InAlP2 in P-4m2, Sb on P's site by DD-RSH-CAM -> Sb–Al nearest-neighbour bond length for charge +1 2.62 Å, Sb off-site displacement, q = +1 0.07 Å, Sb–Al nearest-neighbour bond length for charge 0 2.60 Å, Sb off-site displacement, q = 0 0.00 Å